Simulation summary

PBE0-D3(BJ)//ωB97X-D3(BJ) run on the gas-phase silylation BBr3 + SiH2Cl2 → BBr2SiHCl2 + HBr (remark: not checked against measurements) finished: ΔH_rxn at 298 K = 69.3 kJ mol⁻¹
r²SCAN-D4//ωB97X-D3(BJ) run on gas-phase ligand exchange Ni(acac)2 + Al(CH3)2Cl → Ni(acac)Cl + Al(acac)(CH3)2, acac: acetylacetonate (remark: not checked against measurements; a ground state's spin is unsure) finished: ΔH_rxn at 298 K = -65.1 kJ mol⁻¹
ωB97M-V//ωB97X-D3(BJ) run on the gas-phase abstraction Cu(P(CH3)3)(acac) + OH → Cu(CH3C(O)CHC(CH2)O)(P(CH3)3) + H2O, acac: acetylacetonate (remark: this method missed its lab check on transition metals' reaction enthalpies) finished: ΔH_rxn at 298 K = -93.4 kJ mol⁻¹, Gibbs free energy of the products relative to the reactants at 100 °C and 1 bar = -96.4 kJ mol⁻¹, Gibbs free energy of the products relative to the reactants at 200 °C and 1 bar = -97.5 kJ mol⁻¹, Gibbs free energy of the products relative to the reactants at 300 °C and 1 bar = -98.7 kJ mol⁻¹, Gibbs free energy of the products relative to the reactants at 400 °C and 1 bar = -100.0 kJ mol⁻¹
ωB97M-V//ωB97X-D3(BJ) run on gas-phase reaction In(OH)Cl₂ + H₂O → In(OH)₂Cl + HCl finished: ΔH_rxn at 298 K = 79.6 kJ mol⁻¹, Gibbs free energy of the products relative to the reactants at 100 °C and 1 bar = 83.2 kJ mol⁻¹, Gibbs free energy of the products relative to the reactants at 200 °C and 1 bar = 83.9 kJ mol⁻¹, Gibbs free energy of the products relative to the reactants at 300 °C and 1 bar = 84.4 kJ mol⁻¹, Gibbs free energy of the products relative to the reactants at 400 °C and 1 bar = 84.8 kJ mol⁻¹
ωB97M-V//ωB97X-D3(BJ) run on the gas-phase ligand exchange Nb(CH3)2F3 + Al(CH3)3 → Nb(CH3)3F2 + Al(CH3)2F (remark: not checked against measurements) finished: ΔH_rxn at 298 K = -22.6 kJ mol⁻¹, Gibbs free energy of the products relative to the reactants at 100 °C and 1 bar = -25.3 kJ mol⁻¹, Gibbs free energy of the products relative to the reactants at 200 °C and 1 bar = -25.6 kJ mol⁻¹, Gibbs free energy of the products relative to the reactants at 300 °C and 1 bar = -25.8 kJ mol⁻¹, Gibbs free energy of the products relative to the reactants at 400 °C and 1 bar = -25.9 kJ mol⁻¹
PBE0-D3(BJ)//ωB97X-D3(BJ) run on gas-phase oxidative addition Ir(acac)(cod) + CH₃CH₂I → Ir(C₂H₅)(acac)(cod)I, acac: acetylacetonate, cod: 1,5-cyclooctadiene (remark: the same calculation in ωB97M-V missed its lab check on transition metals' reaction enthalpies) finished: ΔH_rxn at 298 K = -42.0 kJ mol⁻¹
PBE0-D3(BJ)//ωB97X-D3(BJ) run on metathesis reaction WH₃F₃ + SiH₄ → WH₄F₂ + SiH₃F in the gas phase (remark: not checked against measurements) finished: ΔH_rxn at 298 K = -3.1 kJ mol⁻¹
ωB97M-V//ωB97X-D3(BJ) run on the gas-phase ligand exchange Ti(N(CH3)2)2Cl2 + BH3 → TiH(N(CH3)2)Cl2 + BH2N(CH3)2 (remark: not checked against measurements) finished: ΔH_rxn at 298 K = -47.4 kJ mol⁻¹, Gibbs free energy of the products relative to the reactants at 100 °C and 1 bar = -54.8 kJ mol⁻¹, Gibbs free energy of the products relative to the reactants at 200 °C and 1 bar = -57.3 kJ mol⁻¹, Gibbs free energy of the products relative to the reactants at 300 °C and 1 bar = -59.9 kJ mol⁻¹, Gibbs free energy of the products relative to the reactants at 400 °C and 1 bar = -62.4 kJ mol⁻¹